Calculated properties

orthorhombic Y2SbSe (space group Pmmn) was studied in r2SCAN+rVV10 (remark: 100% if the elements aren't told apart), where its share of the equilibrium shape on its main form of face equals 66 %.
Within r2SCAN, with faces that a learned potential relaxed and DFT didn't, trigonal NiVTe2 (space group P-3m1) is found to have a formation energy of a 5 nm particle, from slabs that a learned potential relaxed and DFT didn't of -0.212 eV per atom.